Simulation summary

HISS gives O on C's site near the interface of SiO2 on the polar faces of 4H-SiC (4.2 Å into the 4H-SiC from interface 1, the Si face, (0001), of 4H-SiC against SiO2) (remark: one site in one model; shallow levels aren't counted) a stable charge with the Fermi level at the VBM of 4H-SiC of 2 e and a stable charge with the Fermi level at the CBM of 4H-SiC of 0.00 e.